Relaxed structures from a DFT study of atomic I adsorbed on Si-terminated tetragonal MoSi2(112) precovered with 5.6 I per nm²

They can include metastable forms and reference structures, such as a clean host or a free molecule. Learned potentials proposed many of the starting structures, and made any amorphous part.

A slab (I8Mo24Si60), relaxed in rev-vdW-DF2 with the first 48 atoms held:
92
Lattice="12.8556 0 0 -3.222 9.6417 0 0 0 25" pbc="T T F"
Si 3.178 3.18 6
Si 9.606 3.18 6
Si -0.039 6.394 6
Si 6.389 6.394 6
Si 3.172 9.608 6
Si 9.6 9.608 6
Si 5.609 2.397 6.673
Si 12.036 2.397 6.673
Si 2.392 5.611 6.673
Si 8.82 5.611 6.673
Si -0.825 8.825 6.673
Si 5.603 8.825 6.673
Mo 1.581 1.583 7.321
Mo 8.009 1.583 7.321
Mo 4.793 4.797 7.321
Mo 11.22 4.797 7.321
Mo 1.576 8.011 7.321
Mo 8.004 8.011 7.321
Si 3.982 0.769 7.968
Si 10.41 0.769 7.968
Si 0.765 3.983 7.968
Si 7.193 3.983 7.968
Si 3.977 7.197 7.968
Si 10.404 7.197 7.968
Si 3.196 3.199 8.641
Si 9.624 3.199 8.641
Si -0.02 6.413 8.641
Si 6.407 6.413 8.641
Si 3.191 9.627 8.641
Si 9.619 9.627 8.641
Mo 5.597 2.385 9.289
Mo 12.024 2.385 9.289
Mo 2.38 5.599 9.289
Mo 8.808 5.599 9.289
Mo -0.836 8.813 9.289
Mo 5.591 8.813 9.289
Si 1.57 1.571 9.937
Si 7.997 1.571 9.937
Si 4.781 4.785 9.937
Si 11.209 4.785 9.937
Si 1.564 7.999 9.937
Si 7.992 7.999 9.937
Si 4 0.787 10.609
Si 10.428 0.787 10.609
Si 0.784 4.001 10.609
Si 7.212 4.001 10.609
Si 3.995 7.215 10.609
Si 10.423 7.215 10.609
Mo 9.603 9.627 11.244
Mo 3.191 3.172 11.279
Mo 9.626 3.169 11.266
Mo -0.023 6.403 11.269
Mo 6.415 6.415 11.25
Mo 3.178 9.631 11.272
Si -0.869 8.841 11.844
Si 5.621 2.398 11.86
Si 11.972 2.441 11.864
Si 2.389 5.611 11.871
Si 8.84 5.607 11.861
Si 5.609 8.824 11.873
Si 1.744 1.531 12.618
Si 8.031 8.034 12.602
Si 8.035 1.565 12.693
Si 4.824 4.792 12.727
Si 1.609 8 12.729
Si 11.231 4.786 12.784
Mo 7.229 4.012 13.088
Mo 4.015 7.208 13.106
Mo 0.841 4.036 13.215
Mo 10.415 7.223 13.153
Mo 10.431 0.71 13.29
Mo 4.065 0.804 13.269
Si 9.537 3.353 13.842
Si 0.033 6.298 13.836
Si 6.442 6.322 13.826
Si 3.276 3.179 13.851
Si 3.276 9.555 13.864
Si -0.143 1.682 13.995
Si -0.586 8.51 14.252
Si 5.999 2.292 14.448
Si 2.753 5.518 14.462
Si 8.864 5.657 14.503
Si 5.754 8.556 14.496
Si 9.328 9.052 14.525
I 9.761 1.838 15.86
I 0.313 3.275 15.961
I 3.521 0.165 16.179
I 5.891 2.692 16.943
I 8.982 5.363 16.995
I 2.568 5.796 16.964
I 5.526 8.261 16.993
I 9.357 9.139 17.06

A slab (I8Mo24Si60), relaxed in rev-vdW-DF2 with the first 48 atoms held:
92
Lattice="12.8556 0 0 -3.222 9.6417 0 0 0 25" pbc="T T F"
Si 3.178 3.18 6
Si 9.606 3.18 6
Si -0.039 6.394 6
Si 6.389 6.394 6
Si 3.172 9.608 6
Si 9.6 9.608 6
Si 5.609 2.397 6.673
Si 12.036 2.397 6.673
Si 2.392 5.611 6.673
Si 8.82 5.611 6.673
Si -0.825 8.825 6.673
Si 5.603 8.825 6.673
Mo 1.581 1.583 7.321
Mo 8.009 1.583 7.321
Mo 4.793 4.797 7.321
Mo 11.22 4.797 7.321
Mo 1.576 8.011 7.321
Mo 8.004 8.011 7.321
Si 3.982 0.769 7.968
Si 10.41 0.769 7.968
Si 0.765 3.983 7.968
Si 7.193 3.983 7.968
Si 3.977 7.197 7.968
Si 10.404 7.197 7.968
Si 3.196 3.199 8.641
Si 9.624 3.199 8.641
Si -0.02 6.413 8.641
Si 6.407 6.413 8.641
Si 3.191 9.627 8.641
Si 9.619 9.627 8.641
Mo 5.597 2.385 9.289
Mo 12.024 2.385 9.289
Mo 2.38 5.599 9.289
Mo 8.808 5.599 9.289
Mo -0.836 8.813 9.289
Mo 5.591 8.813 9.289
Si 1.57 1.571 9.937
Si 7.997 1.571 9.937
Si 4.781 4.785 9.937
Si 11.209 4.785 9.937
Si 1.564 7.999 9.937
Si 7.992 7.999 9.937
Si 4 0.787 10.609
Si 10.428 0.787 10.609
Si 0.784 4.001 10.609
Si 7.212 4.001 10.609
Si 3.995 7.215 10.609
Si 10.423 7.215 10.609
Mo 3.18 3.201 11.248
Mo 9.634 3.196 11.244
Mo -0.017 6.393 11.279
Mo 6.388 6.405 11.258
Mo 3.188 9.604 11.253
Mo 9.63 9.632 11.257
Si 5.58 2.397 11.896
Si 12.036 2.399 11.873
Si 8.84 5.606 11.855
Si 2.326 5.656 11.874
Si -0.805 8.835 11.879
Si 5.594 8.821 11.867
Si 1.618 1.621 12.607
Si 4.946 4.739 12.593
Si 8.027 1.568 12.731
Si 11.223 4.776 12.722
Si 8.01 7.996 12.734
Si 1.604 8.024 12.762
Mo 10.443 0.777 13.103
Mo 7.274 3.998 13.126
Mo 10.409 7.224 13.099
Mo 4.016 0.801 13.177
Mo 4.054 7.258 13.234
Mo 0.784 3.929 13.278
Si 9.648 3.129 13.835
Si 6.477 6.322 13.845
Si -0.143 6.631 13.827
Si 3.222 9.57 13.817
Si 9.629 9.565 13.826
Si 3.083 4.897 13.998
Si 6.026 2.207 14.486
Si 12.102 2.2 14.491
Si 2.915 2.628 14.542
Si 9.027 5.531 14.464
Si 5.99 8.698 14.457
Si -0.871 8.944 14.525
I 0.164 5.133 15.82
I 3.543 6.513 15.968
I 6.551 2.01 16.926
I 11.769 2.02 16.983
I 8.992 5.504 16.961
I -0.878 8.568 17.009
I 6.205 8.634 16.959
I 2.752 2.724 17.051

A slab (I8Mo24Si60), relaxed in rev-vdW-DF2 with the first 48 atoms held:
92
Lattice="12.8556 0 0 -3.222 9.6417 0 0 0 25" pbc="T T F"
Si 3.178 3.18 6
Si 9.606 3.18 6
Si -0.039 6.394 6
Si 6.389 6.394 6
Si 3.172 9.608 6
Si 9.6 9.608 6
Si 5.609 2.397 6.673
Si 12.036 2.397 6.673
Si 2.392 5.611 6.673
Si 8.82 5.611 6.673
Si -0.825 8.825 6.673
Si 5.603 8.825 6.673
Mo 1.581 1.583 7.321
Mo 8.009 1.583 7.321
Mo 4.793 4.797 7.321
Mo 11.22 4.797 7.321
Mo 1.576 8.011 7.321
Mo 8.004 8.011 7.321
Si 3.982 0.769 7.968
Si 10.41 0.769 7.968
Si 0.765 3.983 7.968
Si 7.193 3.983 7.968
Si 3.977 7.197 7.968
Si 10.404 7.197 7.968
Si 3.196 3.199 8.641
Si 9.624 3.199 8.641
Si -0.02 6.413 8.641
Si 6.407 6.413 8.641
Si 3.191 9.627 8.641
Si 9.619 9.627 8.641
Mo 5.597 2.385 9.289
Mo 12.024 2.385 9.289
Mo 2.38 5.599 9.289
Mo 8.808 5.599 9.289
Mo -0.836 8.813 9.289
Mo 5.591 8.813 9.289
Si 1.57 1.571 9.937
Si 7.997 1.571 9.937
Si 4.781 4.785 9.937
Si 11.209 4.785 9.937
Si 1.564 7.999 9.937
Si 7.992 7.999 9.937
Si 4 0.787 10.609
Si 10.428 0.787 10.609
Si 0.784 4.001 10.609
Si 7.212 4.001 10.609
Si 3.995 7.215 10.609
Si 10.423 7.215 10.609
Mo 3.207 3.196 11.244
Mo 9.608 3.201 11.248
Mo -0.039 6.405 11.258
Mo 6.411 6.393 11.279
Mo 3.203 9.632 11.257
Mo 9.616 9.604 11.253
Si 5.609 2.399 11.873
Si 12.008 2.397 11.896
Si 2.412 5.606 11.855
Si 8.754 5.656 11.873
Si -0.834 8.821 11.867
Si 5.623 8.835 11.879
Si 8.046 1.622 12.607
Si -1.482 4.739 12.593
Si 1.599 1.568 12.731
Si 4.795 4.776 12.722
Si 1.582 7.996 12.734
Si 8.031 8.024 12.761
Mo 4.015 0.777 13.102
Mo 0.847 3.998 13.126
Mo 3.982 7.224 13.099
Mo 10.444 0.801 13.177
Mo -2.374 7.258 13.234
Mo 7.212 3.929 13.278
Si 3.22 3.129 13.835
Si 0.05 6.321 13.845
Si 6.285 6.631 13.827
Si 3.201 9.565 13.826
Si 9.65 9.57 13.817
Si 9.511 4.897 13.997
Si -0.401 2.207 14.487
Si 5.675 2.199 14.491
Si 9.343 2.628 14.542
Si 2.599 5.53 14.464
Si -0.437 8.698 14.457
Si 5.557 8.944 14.525
I 6.592 5.133 15.82
I 9.971 6.513 15.968
I 0.124 2.008 16.926
I 5.341 2.02 16.983
I 2.565 5.503 16.961
I -0.221 8.633 16.959
I 5.55 8.568 17.009
I 9.18 2.724 17.051

A slab (I8Mo24Si60), relaxed in rev-vdW-DF2 with the first 48 atoms held:
92
Lattice="12.8556 0 0 -3.222 9.6417 0 0 0 25" pbc="T T F"
Si 3.178 3.18 6
Si 9.606 3.18 6
Si -0.039 6.394 6
Si 6.389 6.394 6
Si 3.172 9.608 6
Si 9.6 9.608 6
Si 5.609 2.397 6.673
Si 12.036 2.397 6.673
Si 2.392 5.611 6.673
Si 8.82 5.611 6.673
Si -0.825 8.825 6.673
Si 5.603 8.825 6.673
Mo 1.581 1.583 7.321
Mo 8.009 1.583 7.321
Mo 4.793 4.797 7.321
Mo 11.22 4.797 7.321
Mo 1.576 8.011 7.321
Mo 8.004 8.011 7.321
Si 3.982 0.769 7.968
Si 10.41 0.769 7.968
Si 0.765 3.983 7.968
Si 7.193 3.983 7.968
Si 3.977 7.197 7.968
Si 10.404 7.197 7.968
Si 3.196 3.199 8.641
Si 9.624 3.199 8.641
Si -0.02 6.413 8.641
Si 6.407 6.413 8.641
Si 3.191 9.627 8.641
Si 9.619 9.627 8.641
Mo 5.597 2.385 9.289
Mo 12.024 2.385 9.289
Mo 2.38 5.599 9.289
Mo 8.808 5.599 9.289
Mo -0.836 8.813 9.289
Mo 5.591 8.813 9.289
Si 1.57 1.571 9.937
Si 7.997 1.571 9.937
Si 4.781 4.785 9.937
Si 11.209 4.785 9.937
Si 1.564 7.999 9.937
Si 7.992 7.999 9.937
Si 4 0.787 10.609
Si 10.428 0.787 10.609
Si 0.784 4.001 10.609
Si 7.212 4.001 10.609
Si 3.995 7.215 10.609
Si 10.423 7.215 10.609
Mo 9.608 3.199 11.244
Mo 3.184 3.204 11.272
Mo -0.025 6.386 11.279
Mo 6.409 6.383 11.266
Mo 3.198 9.629 11.25
Mo 9.616 9.617 11.269
Si 11.992 2.413 11.844
Si 5.614 2.396 11.873
Si 2.404 5.612 11.86
Si 8.755 5.655 11.864
Si -0.827 8.825 11.871
Si 5.624 8.821 11.861
Si 8.036 1.606 12.602
Si -1.473 4.745 12.618
Si 1.615 1.572 12.729
Si 4.819 4.779 12.693
Si 1.607 8.006 12.727
Si 8.015 8 12.784
Mo 4.021 0.78 13.106
Mo 4.012 7.226 13.088
Mo 10.421 0.795 13.153
Mo -2.375 7.25 13.215
Mo 7.214 3.924 13.29
Mo 0.849 4.018 13.269
Si 6.321 6.567 13.842
Si 3.225 9.535 13.826
Si 9.672 9.512 13.836
Si 3.282 3.127 13.864
Si 0.06 6.393 13.851
Si 9.496 4.896 13.995
Si -0.581 2.082 14.252
Si 2.783 5.506 14.448
Si 5.759 2.128 14.496
Si 9.333 2.624 14.525
Si -0.464 8.732 14.462
Si 5.647 8.871 14.503
I 6.544 5.051 15.86
I 9.951 6.489 15.961
I 0.305 3.379 16.179
I 2.675 5.906 16.943
I 5.532 1.832 16.993
I 5.766 8.577 16.995
I -0.649 9.011 16.964
I 9.362 2.712 17.06

A slab (I8Mo24Si60), relaxed in rev-vdW-DF2 with the first 48 atoms held:
92
Lattice="12.8556 0 0 -3.222 9.6417 0 0 0 25" pbc="T T F"
Si 3.178 3.18 6
Si 9.606 3.18 6
Si -0.039 6.394 6
Si 6.389 6.394 6
Si 3.172 9.608 6
Si 9.6 9.608 6
Si 5.609 2.397 6.673
Si 12.036 2.397 6.673
Si 2.392 5.611 6.673
Si 8.82 5.611 6.673
Si -0.825 8.825 6.673
Si 5.603 8.825 6.673
Mo 1.581 1.583 7.321
Mo 8.009 1.583 7.321
Mo 4.793 4.797 7.321
Mo 11.22 4.797 7.321
Mo 1.576 8.011 7.321
Mo 8.004 8.011 7.321
Si 3.982 0.769 7.968
Si 10.41 0.769 7.968
Si 0.765 3.983 7.968
Si 7.193 3.983 7.968
Si 3.977 7.197 7.968
Si 10.404 7.197 7.968
Si 3.196 3.199 8.641
Si 9.624 3.199 8.641
Si -0.02 6.413 8.641
Si 6.407 6.413 8.641
Si 3.191 9.627 8.641
Si 9.619 9.627 8.641
Mo 5.597 2.385 9.289
Mo 12.024 2.385 9.289
Mo 2.38 5.599 9.289
Mo 8.808 5.599 9.289
Mo -0.836 8.813 9.289
Mo 5.591 8.813 9.289
Si 1.57 1.571 9.937
Si 7.997 1.571 9.937
Si 4.781 4.785 9.937
Si 11.209 4.785 9.937
Si 1.564 7.999 9.937
Si 7.992 7.999 9.937
Si 4 0.787 10.609
Si 10.428 0.787 10.609
Si 0.784 4.001 10.609
Si 7.212 4.001 10.609
Si 3.995 7.215 10.609
Si 10.423 7.215 10.609
Mo 3.179 9.622 11.229
Mo 9.614 9.636 11.242
Mo 3.199 3.194 11.269
Mo 9.608 3.204 11.262
Mo -0.002 6.405 11.313
Mo 6.407 6.379 11.27
Si -0.804 2.413 11.863
Si 5.56 2.419 11.856
Si 8.819 5.602 11.864
Si -0.829 8.847 11.859
Si 5.566 8.84 11.888
Si 2.396 5.595 11.991
Si 8.109 1.536 12.614
Si 4.868 4.752 12.634
Si 1.667 8.066 12.642
Si 1.567 1.59 12.68
Si 11.236 4.812 12.75
Si 7.981 8.004 12.707
Mo 10.457 0.795 13.119
Mo 10.38 7.252 13.087
Mo 3.978 0.797 13.155
Mo 0.784 3.937 13.174
Mo 4.065 7.211 13.162
Mo 7.282 4.019 13.257
Si 9.685 3.142 13.834
Si 6.447 6.356 13.845
Si -0.185 6.849 13.809
Si 9.547 9.576 13.817
Si 3.164 3.093 13.898
Si 6.183 1.673 14.046
Si -0.74 2.331 14.477
Si 9.127 5.577 14.458
Si 5.991 8.661 14.48
Si 2.959 9.016 14.52
Si -1.033 9.162 14.523
Si 3.519 5.34 14.698
I 0.612 5.387 15.691
I 6.944 3.065 16.02
I 6.344 8.578 16.948
I 11.917 2.292 16.985
I 9.306 5.642 16.958
I 2.434 8.909 16.959
I -1.358 9.088 17.002
I 4.007 5.082 17.16

A slab (I8Mo24Si60), relaxed in rev-vdW-DF2 with the first 48 atoms held:
92
Lattice="12.8556 0 0 -3.222 9.6417 0 0 0 25" pbc="T T F"
Si 3.178 3.18 6
Si 9.606 3.18 6
Si -0.039 6.394 6
Si 6.389 6.394 6
Si 3.172 9.608 6
Si 9.6 9.608 6
Si 5.609 2.397 6.673
Si 12.036 2.397 6.673
Si 2.392 5.611 6.673
Si 8.82 5.611 6.673
Si -0.825 8.825 6.673
Si 5.603 8.825 6.673
Mo 1.581 1.583 7.321
Mo 8.009 1.583 7.321
Mo 4.793 4.797 7.321
Mo 11.22 4.797 7.321
Mo 1.576 8.011 7.321
Mo 8.004 8.011 7.321
Si 3.982 0.769 7.968
Si 10.41 0.769 7.968
Si 0.765 3.983 7.968
Si 7.193 3.983 7.968
Si 3.977 7.197 7.968
Si 10.404 7.197 7.968
Si 3.196 3.199 8.641
Si 9.624 3.199 8.641
Si -0.02 6.413 8.641
Si 6.407 6.413 8.641
Si 3.191 9.627 8.641
Si 9.619 9.627 8.641
Mo 5.597 2.385 9.289
Mo 12.024 2.385 9.289
Mo 2.38 5.599 9.289
Mo 8.808 5.599 9.289
Mo -0.836 8.813 9.289
Mo 5.591 8.813 9.289
Si 1.57 1.571 9.937
Si 7.997 1.571 9.937
Si 4.781 4.785 9.937
Si 11.209 4.785 9.937
Si 1.564 7.999 9.937
Si 7.992 7.999 9.937
Si 4 0.787 10.609
Si 10.428 0.787 10.609
Si 0.784 4.001 10.609
Si 7.212 4.001 10.609
Si 3.995 7.215 10.609
Si 10.423 7.215 10.609
Mo 3.201 9.624 11.244
Mo 9.603 9.629 11.248
Mo 3.177 3.191 11.258
Mo 9.628 3.179 11.28
Mo -0.024 6.389 11.253
Mo 6.419 6.418 11.257
Si 5.629 2.392 11.855
Si 11.971 2.441 11.874
Si 2.383 5.607 11.867
Si 8.839 5.622 11.879
Si -0.853 8.824 11.896
Si 5.603 8.827 11.873
Si 1.735 1.526 12.592
Si 8.041 8.049 12.608
Si 8.011 1.562 12.722
Si 4.799 4.783 12.731
Si 1.594 7.996 12.73
Si -1.606 4.81 12.763
Mo 4.063 0.784 13.127
Mo 7.197 4.011 13.099
Mo 4.009 7.205 13.102
Mo 0.843 4.044 13.235
Mo 10.439 7.228 13.177
Mo 10.43 0.714 13.277
Si 3.267 3.108 13.844
Si 9.499 3.419 13.827
Si 0.012 6.357 13.817
Si 6.416 6.351 13.826
Si 3.214 9.557 13.835
Si -0.127 1.683 13.997
Si 5.814 2.318 14.464
Si 2.779 5.485 14.457
Si 8.773 5.731 14.527
Si -0.407 8.635 14.489
Si 5.669 8.629 14.49
Si 9.338 9.056 14.541
I 9.816 1.922 15.819
I 0.338 3.296 15.97
I 0.116 8.424 16.928
I 5.779 2.281 16.962
I 3 5.417 16.958
I 8.758 5.354 17.01
I 5.335 8.452 16.983
I 9.173 9.151 17.05

A slab (I7Mo24Si60), relaxed in rev-vdW-DF2 with the first 48 atoms held:
91
Lattice="12.8556 0 0 -3.222 9.6417 0 0 0 25" pbc="T T F"
Si 3.178 3.18 6
Si 9.606 3.18 6
Si -0.039 6.394 6
Si 6.389 6.394 6
Si 3.172 9.608 6
Si 9.6 9.608 6
Si 5.609 2.397 6.673
Si 12.036 2.397 6.673
Si 2.392 5.611 6.673
Si 8.82 5.611 6.673
Si -0.825 8.825 6.673
Si 5.603 8.825 6.673
Mo 1.581 1.583 7.321
Mo 8.009 1.583 7.321
Mo 4.793 4.797 7.321
Mo 11.22 4.797 7.321
Mo 1.576 8.011 7.321
Mo 8.004 8.011 7.321
Si 3.982 0.769 7.968
Si 10.41 0.769 7.968
Si 0.765 3.983 7.968
Si 7.193 3.983 7.968
Si 3.977 7.197 7.968
Si 10.404 7.197 7.968
Si 3.196 3.199 8.641
Si 9.624 3.199 8.641
Si -0.02 6.413 8.641
Si 6.407 6.413 8.641
Si 3.191 9.627 8.641
Si 9.619 9.627 8.641
Mo 5.597 2.385 9.289
Mo 12.024 2.385 9.289
Mo 2.38 5.599 9.289
Mo 8.808 5.599 9.289
Mo -0.836 8.813 9.289
Mo 5.591 8.813 9.289
Si 1.57 1.571 9.937
Si 7.997 1.571 9.937
Si 4.781 4.785 9.937
Si 11.209 4.785 9.937
Si 1.564 7.999 9.937
Si 7.992 7.999 9.937
Si 4 0.787 10.609
Si 10.428 0.787 10.609
Si 0.784 4.001 10.609
Si 7.212 4.001 10.609
Si 3.995 7.215 10.609
Si 10.423 7.215 10.609
Mo 9.623 3.192 11.242
Mo 3.192 9.629 11.239
Mo 9.61 9.62 11.233
Mo 3.177 3.199 11.263
Mo -0.019 6.391 11.251
Mo 6.418 6.411 11.261
Si 5.631 2.402 11.86
Si 11.979 2.444 11.858
Si 2.388 5.611 11.867
Si 8.833 5.616 11.88
Si -0.857 8.835 11.891
Si 5.613 8.82 11.867
Si 1.688 1.536 12.637
Si 8.038 8.029 12.648
Si 8.007 1.571 12.742
Si 1.591 8.004 12.738
Si 4.814 4.792 12.786
Si 11.205 4.776 12.77
Mo 4.046 0.796 13.128
Mo 7.231 4.004 13.123
Mo 4.009 7.228 13.108
Mo 10.422 0.769 13.153
Mo 0.824 4.043 13.245
Mo -2.404 7.217 13.165
Si 0 6.369 13.806
Si 3.177 9.586 13.832
Si 3.236 3.132 13.851
Si 9.602 3.079 13.874
Si 6.42 6.394 13.858
Si -0.243 1.736 14.044
Si 5.732 2.409 14.469
Si 9.047 5.443 14.476
Si 2.708 5.543 14.458
Si -0.47 8.664 14.473
Si 5.576 8.881 14.479
Si 9.318 9.073 14.492
I 0.089 3.357 15.991
I 2.868 5.621 16.944
I -0.074 8.607 16.933
I 5.104 9.044 16.934
I 5.671 2.516 16.953
I 9.192 5.114 16.962
I 8.897 9.074 16.954
